Experiment gives AlBeHO5Si (P21/c) a bulk modulus of 159 GPa (euclase, single crystal, isothermal, pressure derivative assumed 4, static compression). With r2SCAN, we obtain for AlBeHO5Si [P21/c] a gap slope with pressure of 46.2 meV/GPa, a calculated gap slope with log volume of -7.22 eV, a calculated least direct gap slope with log volume of -7.28 eV and a hydrostatic bulk modulus of 156 GPa.

Calculations on PdC10N2H10Cl4 [C2/m] with HSE06 yield a calculated band gap of 2.49 eV.

Calculations on Nd2H2SeS [P-3m1] with r2SCAN yield a formation energy of -1.72 eV/atom.

Calculations on AgMgO6Pt2 [Cmmm] with r2SCAN yield an electron mass (along b) of 1.8 m_e, an electron mass (along c) of 3.0 m_e and an electron mass (along a) of 27 m_e.